BaMgSe2O8 [R-3] was studied in RS-DDH, where its calculated band gap equals 7.20 eV.
Fe6CoPt2Ni [P4mm] was studied in HSEsol, where its calculated band gap equals 0.00 eV.